At the PET-OMAD-S (machine-learned potential) level, Mo₂S₃Te [P3̄m1] (P3m1 order with 5% unlike pairs) (remark: doubtful: it includes the strain energy of another functional's geometry) shows an energy relative to the P3m1 ordering with 14% unlike pairs of 7.076 meV atom⁻¹. According to LDA, NbMoCSi [P3m1] (P3m1 order with 57% unlike pairs) (remark: doubtful: it includes the strain energy of another functional's geometry) has an energy relative to the P3m1 ordering with 14% unlike pairs of -1.432 meV atom⁻¹.